collision-limit rate theory on r2SCAN-D4//ωB97X-D3(BJ) gives the vapor-phase conversion of Al(CH3)2Cl to Al((CH3)3CNH)(CH3)2 by protonolysis with (CH3)3CNH2 (byproduct HCl) (remark: the same calculation in ωB97M-V missed its lab check on rates; no saddle was found, and the real rate may be far lower) a log10 of an upper bound on the rate constant in cm³ molecule⁻¹ s⁻¹ (100 °C, high-pressure limit) of -22.2, a log10 of an upper bound on the rate constant in cm³ molecule⁻¹ s⁻¹ (200 °C, high-pressure limit) of -19.8, a log10 of an upper bound on the rate constant in cm³ molecule⁻¹ s⁻¹ (300 °C, high-pressure limit) of -18.3 and a log10 of an upper bound on the rate constant in cm³ molecule⁻¹ s⁻¹ (400 °C, high-pressure limit) of -17.2.
PBEsol + transition-state theory with r2SCAN vibrations gives IrAl (No. 221) (0.2 at.% Al-rich) (remark: the same calculation in r2SCAN missed its lab check on diffusion in compounds; pairs of vacancies form at almost no cost in this crystal; a lower path may exist) a Arrhenius activation energy at 300 °C of the net-transport (not tracer) diffusivity of whole formula units of 3.34 eV, a log10 of the net-transport (not tracer) diffusivity of whole formula units in cm²/s at 100 °C of -47.7, a log10 of the net-transport (not tracer) diffusivity of whole formula units in cm²/s at 300 °C of -32.0, a log10 of the net-transport (not tracer) diffusivity of whole formula units in cm²/s at 400 °C of -27.6 and a prefactor of the net-transport (not tracer) diffusivity of whole formula units of 0.002 cm²/s.
PBEsol predicts that the band of the antisymmetric C-H stretch of CH3 bonded to O (4 modes per cell) at the reacting site after the step N-H* + SiPh(OMe)3 → N-SiPh(OMe)2* + MeOH on β-Si3N4(0001) with surface densities of 6.0 nm⁻² for NH2 and 6.0 nm⁻² for NH (cell area 1.5 nm²) (remark: not checked against measurements; the product may have lower forms; rough, from few k-points) has an infrared intensity (per cell, summed over both in-plane directions) of 95 km/mol.
PBEsol on HSE06 geometries predicts that a cobalt-on-boron substitution in c-BN (q = 0, S = 1, approx. Cs point group) has a net spin on all the B atoms of 0.11 electrons, a net spin on all the Co atoms of 1.36 electrons and a net spin on all the N atoms of 0.53 electrons.
r2SCAN+rVV10 predicts that one He atom in amorphous In2O3 (at one cell's bottleneck, in a ring of 4 In and 4 O atoms, centred 1.41 Å from the nearest atom of the undisturbed glass, closest contact He to In 2.17 Å) (remark: a learned potential made the glass; bonds of the glass change) has a length of the hop over the barrier of 2.6 Å, a largest net move of an atom of the glass in the hop over the barrier of 0.9 Å, a barrier of that single hop from its shallower side (at coarser settings) of 0.18 eV and a barrier of that single hop from its deeper side (at coarser settings) of 0.81 eV.
TASK gives Si substituting for Hf near the interface of orthorhombic-phase Hf0.5Zr0.5O2(100) on amorphous SiO2 (at a depth of 4.5 Å inside the orthorhombic Hf0.5Zr0.5O2, measured from interface 1, with 7 O nearest neighbours) (remark: one site in one model; shallow levels aren't counted) a stable charge with the Fermi level at the VBM of orthorhombic Hf0.5Zr0.5O2 of 0.00 e and a stable charge with the Fermi level at the CBM of orthorhombic Hf0.5Zr0.5O2 of -2 e.
LAK on r2SCAN geometries predicts that heavily oxygen-doped AlAs (F-43m, 1.4×10²¹ dopant atoms/cm³ on 6.25% of the arsenic sites) (ordered doping, neutral 3m-symmetry centers, lattice parameters constrained to undoped r2SCAN values, excluding spin-orbit coupling) (remark: not checked against measurements) has a calculated mean energy of the minority-spin impurity band in the gap (above the valence band edge) of 2.14 eV, a calculated bottom of the minority-spin impurity band in the gap (above the valence band edge) of 1.59 eV, a calculated top of the minority-spin impurity band in the gap (above the valence band edge) of 2.30 eV, a filling of the minority-spin impurity band in the gap of 0.0 %, a share on O of the minority-spin impurity band in the gap of 12 % and a share on O's neighbors of the minority-spin impurity band in the gap of 33 %.
LAK on r2SCAN geometries predicts that an O atom (neighbours Zn at 1.93 Å (which has 4 O), Zn at 1.97 Å (4 O), Zn at 1.97 Å (4 O), In at 2.20 Å (5 O); 2.74 Å from the defect) at an O vacancy (charge 0; the missing O was bonded to 2 In and 2 Zn; nearest metals Zn at 1.7 Å, In at 2.1 Å, In at 2.1 Å, Zn at 2.7 Å and Zn at 3.3 Å) in amorphous In-Zn-O with In:Zn = 1:2 (remark: such values missed their lab check; a learned potential made the glass; it may ionize in a larger cell; the sign means little, as η is near 1) has a quadrupole coupling C_Q of ¹⁷O of -1.92 MHz and a field-gradient asymmetry η of 0.98.
r2SCAN+rVV10 gives a shorted capacitor of polar (Pca21) Hf0.5Zr0.5O2 (001) between Ta-ended TaN(111) electrodes (8 cation planes thick, ordered alloy, rock-salt TaN strained to fit the film, abrupt single-domain model, polarization counted from cubic fluorite, with 1/2 O removed and 1/2 F added for each outermost cation at its top interface, polarized away from the top interface, planes counted from the interface that the polarization points away from) (remark: not checked against measurements) a mean cation Bader charge in cation plane 1 of 2.35 e, a mean cation Bader charge in cation plane 2 of 2.66 e, a mean cation Bader charge in cation plane 3 of 2.67 e, a mean cation Bader charge in cation plane 4 of 2.67 e, a mean cation Bader charge in cation plane 5 of 2.67 e and a mean cation Bader charge in cation plane 6 of 2.67 e.
r2SCAN+rVV10 gives a tin-on-selenium substitution in alpha-GeSe (No. 62) a unpaired electrons (charge +4) of 0.0 and a unpaired electrons (charge +2) of 0.0.
dielectric-dependent r2SCAN hybrid on r2SCAN geometries predicts that Cr_Si substitutional defect at a 90° Shockley partial with Si core in SiC (No. 216) (Burgers vector 1/6⟨112⟩, line along ⟨110⟩, glide plane (111), core structure: glide set, with the double-period reconstruction, one defect per 12.3 Å of line) (remark: the same calculation in r2SCAN missed its lab check in Si) has a binding energy to the dislocation (positive if they attract, Fermi level at mid-gap, charge +1 at the core and 0 in the bulk) of 1.12 eV.
r²SCAN gives a Ga atom (bonded to 4 O; 3.97 Å from the defect) at an O vacancy with two H 3.4 and 5.8 Å away (charge +2; as one H on metal and a hydroxyl; the missing O was bonded to 2 Ga and 1 Zn; the metals nearest to the vacant site are Ga at 1.7 Å, Ga at 2.0 Å, Zn at 2.2 Å, Ga at 3.3 Å and Zn at 3.4 Å) in amorphous Ga-Zn-O with Ga:Zn = 2:1 (remark: not checked against measurements; a learned potential made the glass; includes a lasting rearrangement of the glass; without the cell's charged background, about 0.2 eV higher per unit of positive charge; with the core hole its sign may differ) an initial-state Ga 1s binding-energy shift (relative to its element's mean in the defect-free film) of 0.02 eV and an initial-state Ga 1s binding-energy shift (relative to the same atom without the defect) of 0.28 eV.